Calculations on the enargite-type copper selenophosphate (010)/orthorhombic tin monosulfide (100) interface with r2SCAN+rVV10 with HSE06 band edges (remark: this method missed its lab check) yield a conduction offset (film less substrate) of -0.42 eV.
With r2SCAN+rVV10 with HSE06 band edges, we obtain for the rhombohedral bismuth triiodide (0001)/cubic barium fluoride (111) interface (remark: this method missed its lab check) a conduction offset (film less substrate) of -4.89 eV.
Calculations on R-3m Ba3Nb2O8(0001) on P63mc AlN(10-10) with r2SCAN+rVV10 with HSE06 band edges (remark: this method missed its lab check) yield a conduction offset (film less substrate) of -2.82 eV.
Calculations on Pna21 BiInO3(010) on Pnma LaYO3(100) with r2SCAN+rVV10 with HSE06 band edges yield a conduction offset (film less substrate) of -2.05 eV.
With r2SCAN+rVV10 with HSE06 band edges, we obtain for Cmcm TlI(001) on F-43m AlP(110) (remark: this method missed its lab check) a conduction offset (film less substrate) of -0.40 eV.
With r2SCAN+rVV10 with HSE06 band edges, we obtain for the cubic silicon(110)/cubic bismuth stannate (110) interface a conduction offset (film less substrate) of -0.13 eV.
With r2SCAN+rVV10 with HSE06 band edges, we obtain for the monoclinic Bi2Se3O10(110)/orthorhombic Sr3As4(010) interface (remark: this method missed its lab check) a conduction offset (film less substrate) of -0.41 eV.
Calculations on the cubic rubidium hexachlorostannate (100)/sillenite-type bismuth silicon oxide (100) interface with r2SCAN+rVV10 with HSE06 band edges yield a conduction offset (film less substrate) of -0.37 eV.
Calculations on Fm-3m PbS(100) on F-43m AlP(110) with r2SCAN+rVV10 with HSE06 band edges (remark: this method missed its lab check) yield a conduction offset (film less substrate) of -0.96 eV.
With HSE06, we obtain for I-42d MgSiAs2(001) on F-43m GaAs(100), fit 2 (remark: not checked against measurements) a conduction offset (film less substrate) of 0.13 eV.
With r2SCAN+rVV10 with HSE06 band edges, we obtain for the cubic lead selenide (110)/t-ZrO2(100) interface (remark: this method missed its lab check) a conduction offset (film less substrate) of -2.49 eV.
Calculations on the orthorhombic lead chloride (001)/high-temperature hexagonal barium aluminate (0001) interface with r2SCAN+rVV10 with HSE06 band edges (remark: this method missed its lab check) yield a conduction offset (film less substrate) of -1.49 eV.
With r2SCAN+rVV10 with HSE06 band edges, we obtain for I4/mmm Bi2O2Se(101) on Pmn21 AgCu2PS4(010) (remark: this method missed its lab check) a conduction offset (film less substrate) of -1.25 eV.
Calculations on P-421m AgYTe2(101) on Fm-3m PbS(111) with r2SCAN+rVV10 with HSE06 band edges (remark: this method missed its lab check) yield a conduction offset (film less substrate) of 0.25 eV.
With r2SCAN+rVV10 with HSE06 band edges, we obtain for the orthorhombic lead chloride (101)/tetragonal silver indium selenide (110) interface (remark: this method missed its lab check) a conduction offset (film less substrate) of 0.87 eV.
With r2SCAN+rVV10 with HSE06 band edges, we obtain for the cubic zinc selenide (100)/orthorhombic zinc monoantimonide (100) interface (remark: this method missed its lab check) a conduction offset (film less substrate) of 0.38 eV.
With r2SCAN+rVV10 with HSE06 band edges, we obtain for Pbca PdSe2(001) on P4/nmm PrSF(001) (remark: 4f levels left out; this method missed its lab check) a conduction offset (film less substrate) of 0.02 eV.
Calculations on the cubic zinc selenide (100)/tetragonal PZT 50/50 (110) [perovskite (100)] interface with r2SCAN+rVV10 with HSE06 band edges (remark: this method missed its lab check) yield a conduction offset (film less substrate) of -0.10 eV.
With r2SCAN+rVV10 with HSE06 band edges, we obtain for C2/c Bi2Se3O10(11-1) on P42/mnm TiO2(100) (remark: this method missed its lab check) a conduction offset (film less substrate) of 1.40 eV.
With r2SCAN+rVV10 with HSE06 band edges, we obtain for the rhombohedral bismuth triiodide (01-12)/monoclinic Bi2In4S9(100) interface (remark: this method missed its lab check) a conduction offset (film less substrate) of 0.26 eV.
Calculations on the β-BaB2O4(11-20)/cubic lead selenide (111) interface with r2SCAN+rVV10 with HSE06 band edges (remark: this method missed its lab check) yield a conduction offset (film less substrate) of 3.10 eV.
With r2SCAN+rVV10 with HSE06 band edges, we obtain for the sillenite-type bismuth silicon oxide (110)/cubic silicon(111) interface a conduction offset (film less substrate) of 0.27 eV.
Calculations on C2/m BiS2(10-1) on Pnma SrHfO3(010) with r2SCAN+rVV10 with HSE06 band edges (remark: this method missed its lab check) yield a conduction offset (film less substrate) of -2.53 eV.
Calculations on the tetragonal silver indium sulfide (101)/cubic lead selenide (100) interface with r2SCAN+rVV10 with HSE06 band edges (remark: this method missed its lab check) yield a conduction offset (film less substrate) of 0.82 eV.
Calculations on the silicon carbide (110) [F-43m]/rhombohedral bismuth triiodide (01-12) interface with r2SCAN+rVV10 with HSE06 band edges (remark: this method missed its lab check) yield a conduction offset (film less substrate) of -0.02 eV.
Calculations on the tetragonal bismuth oxytelluride (112)/t-ZrO2(001) interface with r2SCAN+rVV10 with HSE06 band edges yield a conduction offset (film less substrate) of -1.83 eV.
With r2SCAN+rVV10 with HSE06 band edges, we obtain for the hexagonal yttrium fluorosulfide (10-10)/tetragonal bismuth oxyiodide (001) interface (remark: this method missed its lab check) a conduction offset (film less substrate) of 1.39 eV.
With r2SCAN+rVV10 with HSE06 band edges, we obtain for the defect chalcopyrite zinc aluminum selenide (100)/cubic cesium lead fluoride (100) interface (remark: this method missed its lab check) a conduction offset (film less substrate) of -2.51 eV.
Calculations on the monoclinic scandium tantalate (110)/cubic lead sulfide (110) interface with r2SCAN+rVV10 with HSE06 band edges (remark: this method missed its lab check) yield a conduction offset (film less substrate) of 2.04 eV.
With r2SCAN+rVV10 with HSE06 band edges, we obtain for the gallium selenide (0001) [P63/mmc]/tetragonal bismuth oxyselenide (101) interface a conduction offset (film less substrate) of 0.32 eV.
Calculations on the wurtzite-stannite Cu2HgSiS4(010)/cubic lead sulfide (111) interface with r2SCAN+rVV10 with HSE06 band edges (remark: this method missed its lab check) yield a conduction offset (film less substrate) of -0.26 eV.
Calculations on the orthorhombic indium monosulfide (010)/yellow thallium iodide (010) interface with r2SCAN+rVV10 with HSE06 band edges (remark: this method missed its lab check) yield a conduction offset (film less substrate) of -0.66 eV.